At the rev-vdW-DF2 level, an ordered monolayer of the thiol C12H26S (R-SH → RS* + ½ H2, R = dodecyl) on clean Mo(110) (3.58 × 10¹⁴ molecules/cm², 1 per cell) (remark: not checked against measurements) shows a grafting energy per molecule from the vapour onto the ungrafted surface (favourable when negative) of -3.47 eV, a SAM formation energy per area vs the unfunctionalized surface and gas-phase precursor (favorable when negative) of -12.4 eV/nm² and a bare-surface work function Φ_0 of 4.82 eV. At the ωB97X-D3(BJ) level, gaseous V(SiH3)3⁻ (quartet, anion of: tris(silyl)vanadium) shows a Hirshfeld charge of the vanadium atom of 0.16 e, a least positive Hirshfeld charge on one silyl ligand of -0.40 e, a most positive Hirshfeld charge on one silyl ligand of -0.36 e, a Hirshfeld ρ_s(V) of 2.83, a lowest Hirshfeld spin population on one silyl ligand of 0.05 and a highest Hirshfeld spin population on one silyl ligand of 0.06. At the scalar-relativistic r²SCAN level, a pair of neutral Zr and Mo atoms in vacuum (lowest electronic state found, interaction energy divided by the bare nuclear Coulomb repulsion) (remark: not checked against measurements; r2SCAN's free Zr atom has a configuration that isn't the lowest in CCSD(T)) shows a screening function φ(1.6 Å) of 0.000317, a screening function φ(1.8 Å) of -7.16e-05 and a screening function φ(2 Å) of -0.000196. At the HSE06-D3(BJ) on r²SCAN+rVV10 geometries level, a bilayer of MoSSe (S-Mo-Se from the bottom) in AbA CbC stacking (sites lettered from the bottom, anions in capitals) (remark: not checked against measurements) shows an electrostatic potential step Δφ across the slab (vacuum above minus below) of 1485.3 mV. At the RPBE//rev-vdW-DF2 level, the reaction C2H2* → 2 CH* on Ir(111) precovered with 7.8 CH per nm² (surface cell area 1.03 nm²) (remark: the barrier may be too high, as the path starts above the reactants' lowest state; the clean surface's value is doubtful) shows a coverage-induced shift of the transition-state energy from its clean-surface value, both relative to the gas phase of 1.50 eV. At the PBEsol level, perovskite SrHfO3 with 2 interstitial H and 1 Sr vacancy in 8 formula units (lowest arrangement found, stress-free, space group Pm, pseudocubic axes a ≤ b ≤ c) (remark: the same calculation in PBEsol on the r2SCAN+rVV10 structure missed its lab check) shows an optical dielectric constant along the a axis of 4.35, a high-frequency dielectric constant along b of 4.35 and an electronic (ion-clamped) permittivity along c of 4.19. According to r2SCAN, silver at a coherent Σ3 (111)[1-10] twin boundary in face-centered cubic copper (occupying Cu lattice sites, 3.01 solutes per nm²) (remark: the solute's site lies off the boundary plane) has a minimum Ag-Cu distance of 2.53 Å, an Ag solute Bader net charge of -0.18 e and a Δδ_n (normal expansion, relative to clean GB) of 0.11 Å. According to r²SCAN+rVV10, an I atom (in HISi; bonded to Si, and to Ru of the surface) of reacted SiH2I2 (split into HISi (on O and Ru), H (on Ru) and I (on Ru)) on Ru(0001) with one hcp-bound O atom per four top-layer Ru atoms (2×2 periodicity) (surface coverage 0.99 nm⁻²) (remark: other products may be lower) has a d(I–Si) of 2.63 Å, an I(adsorbate)-Ru(surface) bond distance of 2.76 Å and a height h above the top non-H atom of the adsorbate-free slab of 1.6 Å. According to rev-vdW-DF2, the band of the bend of GeH bonded to three Ge (6 modes per cell) at the reacting site after the step Si2H6(g) → Si2H5* + H* (at two bonded surface atoms (bare Ge and bare Ge)) on Ge(110) covered with hydrogen except at the reacting site (cell area 1.4 nm²) (remark: not checked against measurements; the product may have lower forms) has an infrared intensity I_⊥ (per cell, field perpendicular to the surface plane) of 3.1 km/mol. At the LAK on r²SCAN geometries level, an O atom (bonded to 2 Ga; 3.16 Å from the defect) at an O vacancy (charge 0; the missing O was bonded to 4 Ga; nearest metals Ga at 1.4 Å, Ga at 2.0 Å, Ga at 2.1 Å, Ga at 2.2 Å and Ga at 3.4 Å) in amorphous Ga2O3 (remark: such values missed their lab check; a learned potential made the glass) shows a ¹⁷O QCC (C_Q) of 4.55 MHz. According to r²SCAN+rVV10, a free-standing HfO2 slab (parent phase: antipolar orthorhombic Pbca, orientation: (001), cation layers: 5) (indices in the a, b, c = 10.0, 5.2, 5.0 Å setting, adsorbate-free) (remark: not checked against measurements) has a distance between cation planes 1 and 2, counting inward from the surface (average of top and bottom faces) of 2.274 Å and a distance between cation planes 2 and 3, counting inward from the surface (average of top and bottom faces) of 2.568 Å. According to r²SCAN on r²SCAN+rVV10 geometries, the reaction Al-O + H2O → Al-OH + H-O of one molecule with one Al-O bond in amorphous Al2O3 (at one 1.95 Å bond picked as typical, with the attacked Al bonded to 5 O, and the leaving O to 3 Al at angles of 98° and 121° to the bond) (remark: barely checked against measurements; a learned potential made the glass; other bonds change too; probably about 0.2 eV too low, to judge by coupled cluster on molecules; the search is unsure in glasses with a metal; includes the molecule's move from another atom, where it may react more easily) has an activation energy relative to the molecule's lowest-energy state next to the bond of 2.25 eV. According to r2SCAN, diffusion of the Ir self-interstitial along the coincidence interface of IrAl(110) with Ta-terminated WC-type TaN(0001) (matched at 9:16 surface cells, rotated by 5.9°, TaN strained by -0.4% and -4.2%) (remark: this method missed its lab check; an idealized interface; a path might leave an antisite behind; may depend on the cell's width) has a diffusion barrier along [001] of 1.74 eV, a diffusion barrier along [1-10] of 1.74 eV, an excess migration barrier over bulk for the easiest direction of 1.08 eV and a migration barrier in the easiest direction minus the bulk's, plus the segregation energy of -2.81 eV. At the HISS level, an N dangling bond (backed by two Si) near the interface of Si3N4 on Si(001) (in the amorphous Si3N4, 3.1 Å away from interface 1) (remark: one site in one model; one charge is only metastable; the same calculation in HSE06 missed its lab check) shows a (+1/0) charge transition level above the Si VBM of -1.22 eV. According to r²SCAN+rVV10, the band of the antisymmetric deformation of CH3 bonded to Si (4 modes per cell) at the reacting site after the step O-H* + SiMe2(NMe2)2 → O-SiMe2(NMe2)* + HNMe2 on α-cristobalite SiO2(101) slab bearing 4.9 single silanols (≡Si-OH) per square nanometer of surface (cell area 1.6 nm²) (remark: such values missed their lab check in r2SCAN+rVV10; the product may have lower forms) has an intensity-weighted mean harmonic frequency of 1445 cm^-1 and a harmonic frequency with H replaced by D of 1042 cm^-1. At the a collision-limit estimate on r²SCAN-D4//PBE0-D3(BJ) level, the gas-phase reaction Co(CO)2(NO)(OH2) → Co(CO)(NO)(OH2) + CO (remark: not checked against measurements; the functionals disagree widely) shows a log10(k∞,max/s⁻¹) at 200 °C of 0.5, a log10(k∞,max/s⁻¹) at 300 °C of 3.6 and a log10(k∞,max/s⁻¹) at 400 °C of 5.7. According to HSE06, TiN(001)/m-HfO2(010)/TiN(001) stack with an interstitial F (in monoclinic HfO2, 9.2 Å from the outermost electrode plane at interface 1, 9.4×10¹³ cm⁻²) (remark: one site in one model; the defect moves or rebonds away from this site) has an equilibrium defect charge state at the electrode's Fermi level of -1 e, a ΔN_Bader of the electrode due to the defect (positive for electrons gained) of -0.48, a distance from the F atom to its nearest bonded neighbour, Hf of 2.13 Å and a net Bader charge of the F atom of -0.81 e. At the r2SCAN level, one impact of a neutral 6.8 eV Xe atom on clean Pt(111) (incident angle 45° (0° = normal), undeflected path 0.89 Å from one Pt and 1.11 Å from a second, both in the topmost layer, sample at 0 K, frame with the highest force on the projectile) (remark: not checked against measurements; one trajectory, not a mean) shows a potential energy with respect to the substrate at rest and the projectile at infinite separation of 3.35 eV. According to LC-ωPBE, a near-interface C dangling bond backed by three Si, Al2O3 on 4H-SiC(0001) (1.0 Å into the 4H-SiC from interface 2, the C face, (000-1), of 4H-SiC against Al2O3, total charge 0, reaction: among the atoms of C• + H2, a step that breaks C-H and Al-H and forms C-H, Al-H and Al-H) (remark: one path at one site in one model; a more direct path may be much lower; the dangling bond's spin starts on another atom; an end point may not be fully relaxed; more than one step, with one saddle converged; the path dips below its start; the same calculation in HSE06 missed its lab check) has a forward energy barrier of 0.20 eV. At the r²SCAN+rVV10 on rescaled r²SCAN geometries level, a chlorine interstitial in palladium in Fm-3m (lowest-energy site, Cl coordinated by 6 Pd, Cl from HCl with H2 released) (remark: not checked against measurements; run without spin, though r2SCAN would give the crystal moments) shows a solution energy without ZPE correction of 3.99 eV and a ZPE-corrected solution energy (ZPE from r2SCAN) of 4.00 eV. At the ωB97M-V//ωB97X-D3(BJ) level, the electron-impact fragmentation of Fe(NO)2 gas into the positive ion Fe(NO)⁺ and the negative ion NO⁻ (remark: not checked against measurements; spin-contaminated) shows a thermodynamic threshold energy at 0 K of 9.35 eV. At the optB88-vdW//rev-vdW-DF2 level, the reaction NiCl2* + SiI3* → NiCl* + SiClI3* on Ni/Si-terminated NiSi(111) (remark: the same calculation in rev-vdW-DF2 missed its lab check; further bonds break past the saddle; the top lies below the separated reactants or products) shows an E_act vs. separately adsorbed reactants of 0.29 eV. At the r²SCAN+rVV10 level, Al-substituted wurtzite Ga0.75Sc0.25N (50% cation-site substitution) (σ = 0, single SQS configuration, Al24Sc12Ga12N48) shows a density of 4.063 g/cm³, an effective polar optical phonon frequency in the plane normal to c of 597 cm^-1 and an effective polar phonon frequency (∥ c) of 503 cm^-1. According to scalar-relativistic LDA, a pair of neutral He and Ir atoms in vacuum (ΔE = E_pair − ΣE_atom, lowest electronic state identified) (remark: not checked against measurements) has a potential energy of interaction with the atoms 0.35 Å apart of 693.0 eV, a potential energy of interaction with the atoms 0.4 Å apart of 487.9 eV, a potential energy of interaction with the atoms 0.45 Å apart of 349.4 eV and a potential energy of interaction with the atoms 0.5 Å apart of 254.0 eV. According to r2SCAN, YNi4P2 in P42/mnm (r²SCAN geometry) has a specific Sharvin conductance, (001) plane of 0.530 ×10¹⁵ S/m², a specific Sharvin conductance, (100) plane of 0.409 ×10¹⁵ S/m², a specific Sharvin conductance, (110) plane of 0.424 ×10¹⁵ S/m², a specific Sharvin conductance, (101) plane of 0.511 ×10¹⁵ S/m² and a specific Sharvin conductance, (111) plane of 0.496 ×10¹⁵ S/m². According to ωB97M-V/C-PCM//B3LYP-D4, the aqueous cleavage of the Ge-Si bond of GeH-Si at a corner of a ten-atom cage cut from silicon and capped with H, as on a (111) face, with Si elsewhere (a cluster model of SiGe) by OH⁻ (3 additional explicit water molecules, 1 M etchant, direct pathway without adduct formation) (remark: this method missed its lab check; the change with temperature is unreliable; ωB97M-V's barriers for Ge and SiGe are far above those from measured etch rates) has a log10 of the reaction rate per bond in 1/s from the Eyring equation at 80 °C with 1 M etchant of -6.9. At the rev-vdW-DF2 with HSE06 band edges level, a gold interstitial in monoclinic zirconium oxide (μ_i = μ_i(pure element) for every species) (remark: a lower state may be missing; not checked against measurements) shows a defect formation energy with E_F halfway between the VBM and CBM of 4.97 eV and a most stable charge state with the Fermi level at midgap of 1 e. According to ωB97M-V//ωB97X-D3(BJ), the gas-phase dissociation GeCl3(OCH2CF3) → GeCl2(OCH2CF3) + Cl (remark: not checked against measurements) has a BDE at 0 K of 3.80 eV. At the PW6B95-D3(BJ)//ωB97X-D3(BJ) level, the entrance-channel complex of the gas-phase AlH(CH3)2 + Si2Cl6 → AlH(SiCl3)(CH3) + SiCl3CH3 silylation (singlet spin state) (remark: not checked against measurements) shows an enthalpy relative to the separated reactants at 298 K of -35.5 kJ mol⁻¹. At the r2SCAN level, La-substituted wurtzite GaN (25% cation-site substitution) (σ = 0, single SQS configuration, Ga36La12N48) (remark: not checked against measurements) shows a lattice constant a of 3.385 Å and a cell length c of 5.424 Å. According to r2SCAN, interstitial C at the Σ5 (310)[001] symmetric tilt grain boundary in L12 Al3Sc (Γ = 1/1.06 atoms/nm²) (remark: not checked against measurements) has a Rice-Wang strengthening energy per solute atom (positive = strengthening, negative = embrittling), solute in its most stable site on either fracture surface of -0.01 eV, a work of separation with solute minus that without, per area (solute at the most stable site of either fracture surface) of 0.00 J/m2 and a fracture-surface segregation energy, lowest over the sites of both surfaces, relative to interstitial solute in bulk Al3Sc (negative = attractive) of -0.88 eV. At the r2SCAN level, fluorite-type platinum dialuminide (remark: not checked against measurements) shows a square of the Drude plasma energy, (ħω_p)² of 66.8 eV².